crystal	case	method	remark	result
elementary step CH₂C* + * → CHC* + H* on Ni(111)	-	RPBE//rev-vdW-DF2	-	activation barrier from the adsorbed reactant 1.01 eV
elementary step IrF* → Ir* + F* on Ir(111) in the presence of 16.5 preadsorbed Si* per nm²	surface cell area 1.03 nm²	rev-vdW-DF2	this method missed its lab check on clean surfaces' barriers; the surface itself rearranges; the layer rearranges into a lower form than its reference; the layer has a lower arrangement that the search missed; the barrier may be far too high, as the path may not begin at the reactant's lowest pose; counts from the reactant's rearranged layer; the top may be too high, as its layer is in a higher form than the reactant's; the layer is metastable	activation barrier from the adsorbed reactant 0.44 eV
MoO₂(acac)* → MoO₂* + acac* on Mo(321)	acac: acetylacetonate	rev-vdW-DF2	this method missed its lab check; a lower path, on which other bonds change too, may exist; a much lower path may exist	activation barrier from the adsorbed reactant 1.82 eV
dissociation of adsorbed CH₃CHCH₂ into adsorbed CH₂CHCH₂ and H on CO-precovered Rh(111) (9.9 CO per nm²)	surface cell area 1.01 nm²	RPBE//rev-vdW-DF2	the reactant is unbound in this method, so this means little	activation barrier from the adsorbed reactant 0.44 eV
the reaction Ru(C2H5)Cp(CO)2* → Ru(CH3CH)Cp(CO)2* + H* on Ru(10-11)	-	RPBE//rev-vdW-DF2	-	activation barrier from the adsorbed reactant 0.48 eV; energy of the transition state relative to the gas-phase reactant -0.21 eV
reaction cyclo[C(CH2CH3)CH2CH2CH2CH2]* → cyclo[C(CH2CH3)CH2CH2CH2CH]* + H* on Ni/Si-terminated NiSi(010) (axes b < a < c)	-	optB88-vdW//rev-vdW-DF2	the same calculation in rev-vdW-DF2 missed its lab check	activation barrier from the adsorbed reactant 1.15 eV
the reaction SiCl2* → SiCl* + Cl* on Si-terminated tetragonal WSi2(112)	-	RPBE//rev-vdW-DF2	-	activation barrier from the adsorbed reactant 0.32 eV; energy of the transition state relative to the gas-phase reactant -1.15 eV
CH₃CHCHC(ads) → CH₂CHCHC(ads) + H(ads) on Si-terminated C54-phase TiSi₂(111)	-	rev-vdW-DF2	this method missed its lab check; the surface itself rearranges	activation barrier from the adsorbed reactant 1.24 eV
Ta(C₂H₅)(CH₃)₃Cl* → Ta(CH₃)₃Cl* + C₂H₅* on Al-terminated Al₃Ta(110)	-	RPBE//rev-vdW-DF2	-	activation barrier from the adsorbed reactant 0.33 eV
the reaction iPr-dad* → CH3CH(CH3)NCHCHNC(CH3)CH3* + H* on Al/Ni-terminated NiAl(110)	iPr-dad: 1,4-diisopropyl-1,4-diazabutadiene	optB88-vdW//rev-vdW-DF2	the same calculation in rev-vdW-DF2 missed its lab check	activation barrier from the adsorbed reactant 0.80 eV; energy of the transition state relative to the gas-phase reactant -1.45 eV
the reaction Sc(MeCp)* → Sc* + (MeCp)* on Al/Sc-terminated Al3Sc(111)	-	RPBE//rev-vdW-DF2	a much lower path may exist; DFT didn't follow the whole path	activation barrier from the adsorbed reactant 2.39 eV
decomposition of adsorbed Al(acac)Cl₂ to adsorbed Al(acac)Cl plus one Cl adatom on the Al/Co termination of CoAl(110)	acac: acetylacetonate	r2SCAN+rVV10//rev-vdW-DF2	the same calculation in rev-vdW-DF2 missed its lab check; the saddle has no imaginary mode on a rigid slab; the slab's lower magnetic state isn't used	activation barrier from the adsorbed reactant 0.44 eV; energy of the transition state relative to the gas-phase reactant -2.06 eV
reaction COH* → OH* + C* on Mo/Si-terminated tetragonal MoSi2(110)	-	r2SCAN+rVV10//rev-vdW-DF2	the same calculation in rev-vdW-DF2 missed its lab check	activation barrier from the adsorbed reactant 0.88 eV
AlH₃F* ⟶ AlH₂F* + H* at the Al-terminated (110) facet of γ-phase TiAl	-	optB88-vdW//rev-vdW-DF2	the same calculation in rev-vdW-DF2 missed its lab check; a bond is so stretched that an adsorbate may be little more than its pieces	activation barrier from the adsorbed reactant 0.30 eV
elementary step CHCO* + * → CCO* + H* on Cu(111)	-	RPBE//rev-vdW-DF2	-	activation barrier from the adsorbed reactant 0.94 eV
elementary step CH₃C(C)CH₂* + * → CH₃C(C)CH* + H* on W(110)	-	rev-vdW-DF2	this method missed its lab check	activation barrier from the adsorbed reactant 0.40 eV
reaction Mo((CH3)3CN)2(HN(CH3)2)(NH2)* → Mo((CH3)3CN)2(NH2)* + HN(CH3)2* on Mo/N-terminated β-Mo2N(001)	-	rev-vdW-DF2	this method missed its lab check; the program warned about an electronic state; the barrier may be too low, as DFT didn't follow the whole path	activation barrier from the adsorbed reactant 0.26 eV
Nb(CH₃O)₂* → Nb(CH₃O)* + CH₃O* on Si-terminated NbSi₂(101̄2)	-	RPBE//rev-vdW-DF2	the saddle has no imaginary mode on a rigid slab	activation barrier from the adsorbed reactant 0.01 eV
reaction CH3C* → CH3* + C* on Si-terminated HfSi(210) (axes b < c < a)	-	r2SCAN+rVV10//rev-vdW-DF2	the same calculation in rev-vdW-DF2 missed its lab check	activation barrier from the adsorbed reactant 2.12 eV
SiH₂I* → SiH₂* + I* step on the Si-terminated PtSi(011) slab (axes b < a < c)	-	r2SCAN+rVV10//rev-vdW-DF2	the same calculation in rev-vdW-DF2 missed its lab check	activation barrier from the adsorbed reactant 0.31 eV
Al(N(CH₃)₂)2F → Al(N(CH₃)₂)F + N(CH₃)₂ (all species adsorbed, IrAl(110), Al/Ir termination)	-	r2SCAN+rVV10//rev-vdW-DF2	the same calculation in rev-vdW-DF2 missed its lab check	activation barrier from the adsorbed reactant 0.86 eV; energy of the transition state relative to the gas-phase reactant -2.35 eV
surface decomposition of CH₂OH* to HCHO* + H* on the Si termination of NiSi₂(111)	-	RPBE//rev-vdW-DF2	-	activation barrier from the adsorbed reactant 1.13 eV